With TASK, we obtain for ordered Sn0.5625Si0.4375 (P3m1) (biaxially strained by +1.5% in the (0001) plane) a DOS near EF (about ±0.4 eV) of 0.090 states/eV per atom.

With DFT (PBEsol), we obtain for ZrV2O6 (Cm) (spins up-up-down) a DOS near EF (about ±0.4 eV) of 0.601 states/eV per atom, a DOS spin polarization near EF of 22.63 %, a largest single-site spin moment (m_max) of 1.071 μB and an energy relative to the ferromagnetically initialized solution of 74.06 meV per V atom.

With DFT (PBEsol), we obtain for WNb11 (Immm) a DOS near EF (about ±0.4 eV) of 1.301 states/eV per atom.

Calculations on InFe2Si (P4/mmm) ((110)-layered antiferromagnetic order) with HISS yield a DOS near EF (about ±0.4 eV) of 0.485 states/eV per atom and a largest single-site spin moment (m_max) of 2.337 μB.